DFT results

* URuGa₅ (No. 123): GGA-PBEsol (remark: not the ground state) electronic density of states near the Fermi level (within about 0.2 eV) 0.836 states/eV per atom, spin polarization ratio near the Fermi energy 6.15 %, maximum site-projected spin moment 1.308 μB